Simulation summary

## MgGeN2 (#156), -1% biaxial strain in the (0001) plane
DFT (PBE) results
lattice strain Δd/d_0 of the (0001) planes: 0.446 %

## GeC3O8 (#5)
AM05 results
atomic volume: 9 Å^3/atom